DFT results

compound & space group & system & theory & remark & result \\
\hline
baddeleyite-type hafnium oxide & - & Ti-N pair (Ti_Hf–Nᵢ), total magnetization (μB): 1 for q = 0, 0 for q = -1 & HSE & one charge is never the lowest (negative U); such values missed their lab check & structural relaxation energy of the q = 0 state from the atomic positions of the q = -1 state 1.48 eV; Huang–Rhys factor S for relaxation in charge state 0 from the geometry of charge state -1 45; effective phonon energy ħΩ in charge state 0, along the 0/-1 configuration coordinate 29 meV; structural relaxation energy of the q = -1 state from the atomic positions of the q = 0 state 1.56 eV; Huang–Rhys factor S for relaxation in charge state -1 from the geometry of charge state 0 40; effective phonon energy ħΩ in charge state -1, along the 0/-1 configuration coordinate 35 meV \\
bilayer of α-In2Se3-type Al2Se3 (fourfold side down) in AbBcA BcCaB stacking & - & site order: bottom to top, uppercase = anion & r2SCAN+rVV10 & not checked against measurements; rough, as the gap is nearly or fully closed & vacuum-aligned VBM (top-side vacuum, at fractional distance 0.24 from Γ to M) -6.854 eV; layer 1 contribution to the VBM (layers counted from the bottom) 0.00 %; layer 2 contribution to the VBM (layers counted from the bottom) 100 %; CBM energy at the M point referenced to the top-surface vacuum level -6.709 eV; layer-resolved CBM weight (layer 1, numbered bottom to top) 99 %; layer-resolved CBM weight (layer 2, numbered bottom to top) 1 % \\
gas-phase dissociative electron attachment e⁻ + RuH(hfac)(CO)2 → Ru(hfac)(CO)2 + H⁻ & - & hfac: hexafluoroacetylacetonato & ωB97M-V//ωB97X-D3(BJ) & not checked against measurements & thermochemical threshold at 0 K 2.03 eV \\
wurtzite-phase Zn₀.₆₇Mg₀.₃₃O in which selenium occupies 4.17% of the anion positions & - & zero pressure, one Zn₃₂Mg₁₆O₄₆Se₂ SQS, single-domain state & GGA-PBEsol & not checked against measurements & elastic stiffness C11 189 GPa; elastic stiffness C12 109 GPa; elastic stiffness C13 97 GPa; elastic stiffness C33 179 GPa; elastic stiffness C44 40 GPa \\
hafnium silicate & I4₁/amd & La incorporated on the Hf sublattice (La_Hf), charge +1, spin 1, about C1 symmetry, nucleus: O with 1 Si at 1.60 Å, 1 Hf at 2.12 Å and 1 La at 2.44 Å, 2.41 Å from the atom with the most spin & HSE & the defect's images may have set the spin's place & site-projected net spin of p character (PAW sphere) 0.082 electrons \\
gas-phase silylation TS for NiCl₂ + SiH₂Cl₂ → Ni(SiHCl₂)Cl + HCl & - & triplet pathway & ωB97X-D3(BJ) & - & length of the breaking Ni–Cl bond 2.35 Å; Mayer bond order for the Ni-Cl bond being cleaved 0.55; length of the breaking H–Si bond 2.03 Å; Mayer bond order for the H-Si bond being cleaved 0.24; r(Ni–Si) for the bond being formed 2.34 Å; Ni–Si Mayer bond order (forming bond) 0.65 \\
amorphous In-Ga-O with In:Ga = 1:2 & - & O atom (bonded to 2 In and 1 Ga; 3.77 Å from the defect) at interstitial H (charge +1; as a hydroxyl; nearest metals Ga at 2.4 Å, Ga at 2.5 Å, In at 2.5 Å, Ga at 2.6 Å and In at 2.8 Å) & HSE06 on r2SCAN geometries & such values missed their lab check; a learned potential made the glass & ¹⁷O C_Q 4.37 MHz \\
the aqueous cleavage of the Si-O bond of Si(OH)3-OSn(OH)3 (a cluster model of a silicate of Sn) by OH⁻ & - & 3 further explicit waters, etchant at 1 mol/L, associative path & PBE0-D3(BJ)/SMD//B3LYP-D4 & this method missed its lab check; the change with temperature is unreliable; the metal has fewer neighbors than in many solids, so may react far more easily than its film; the metal may hold too few waters; forms with a further bridge, which can be much lower, were left out & decadic logarithm of the Eyring–Polanyi rate per bond in s⁻¹ at 80 °C with etchant at 1 mol dm⁻³ 1.6 \\